Calculated properties

[r²SCAN+rVV10] the 180° domain wall on (21-30) in wurtzite Al0.917B0.083N, an IDB* with a kink every 2½ cells, whose step moves those kinks, one random arrangement of 216 sites: cell length a (monodomain) = 3.061 Å, cell length c (monodomain) = 4.910 Å
[DFT-LDA] wurtzite-structure Al0.67Sc0.33N with 16.7% of its cation sites occupied by Ga, (0001) film, biaxial strain ε = +2%, one quasi-random cation arrangement in an Al24Sc16Ga8N48 cell (remark: not checked against measurements): unit-cell edge length a = 3.314 Å, cell parameter c = 4.835 Å